Computed values

low-density non-crystalline InGaZnO4 (mass density 5.53 g/cm³), Ga atom (bonded to 4 O; 3.87 Å from the defect) at an O vacancy holding one H (charge +1; as H on metal; the missing O was bonded to 3 Ga and 1 Zn; nearest metals Ga at 2.1 Å, Zn at 2.2 Å, Ga at 2.4 Å, Ga at 2.5 Å and Ga at 3.1 Å) by r²SCAN (remark: such values missed their lab check; a learned potential made the glass; the structure isn't a minimum in HSE06) → ⁷¹Ga quadrupolar coupling constant C_Q 15.7 MHz, asymmetry ηQ of the quadrupole coupling tensor 0.08